First-principles data

With DFT (r2SCAN), we obtain for NaLiZn2F8 (C2/m) a convex hull distance ΔE_hull of 46 meV/atom, a cohesive energy per atom of 3.35 eV atom⁻¹ and a ρ of 3.71 g/cc.